Task: estimate the Boltzmann equation in r2SCAN+rVV10 result for Sr2CaSb2 (Ibam, orthorhombic).
Answer: wave-like tunneling fraction of the lattice thermal conductivity at 300 K from the Boltzmann transport equation with r2SCAN 6.47 %, r2SCAN+rVV10 anisotropy ratio (max/min) of the lattice thermal conductivity at 300 K 1.44, vdW-corrected r2SCAN phonon thermal conductivity κ_ph in the direction of poorest heat conduction at 300 K 1.54 W m⁻¹ K⁻¹, mean relative phonon linewidth at 300 K (dispersion-corrected r2SCAN) 1.9 % and directionally averaged lattice thermal conductivity κ_L at 300 K from the r2SCAN phonon BTE 1.86 W m⁻¹ K⁻¹

Q: What does r2SCAN give for V3Al2C (P4132, cubic)?
A: The formation energy is -0.5 eV/atom.